InGaZnO4 in P2/m, Al on Ga's site next to interstitial F, Ga and Zn ordered in rows, charge +2, spin 3/2, about C1 symmetry, nucleus: Zn with 4 O at 1.94 to 2.00 Å, 4.23 Å from the atom with the most spin by HSE06 (remark: the isotropic part lacks core polarization) => zinc-67 hyperfine interaction along the principal axis of weakest coupling -6.89 MHz, intermediate-magnitude principal value of the ⁶⁷Zn hyperfine tensor -7.90 MHz, principal component of A(⁶⁷Zn) with the largest absolute value -8.36 MHz
wurtzite ZnO, point defect Pt_Zn, charge +2, spin 1, about C3v symmetry, nucleus: Zn with 4 O at 1.92 to 2.07 Å, 3.04 Å from the atom with the most spin, mean of 3 alike by HSE06 (remark: the ground state is unsure; the isotropic part lacks core polarization) => zinc-67 hyperfine interaction along the principal axis of weakest coupling -2.30 MHz, intermediate-magnitude principal value of the ⁶⁷Zn hyperfine tensor -2.47 MHz, principal component of A(⁶⁷Zn) with the largest absolute value -2.56 MHz